monoclinic CaO3Pd (C2/m, #12) was studied in GGA-PBEsol, where its heat of formation equals -1.46 eV per atom.

Within GGA-PBEsol, orthorhombic ordered Cd0.4Zn0.6S0.4Se0.6 (Imm2, #44) (-0.75% uniaxial strain along [010]) (remark: without LO-TO splitting) is found to have a maximum zone-center phonon frequency (no LO-TO splitting) of 299 1/cm.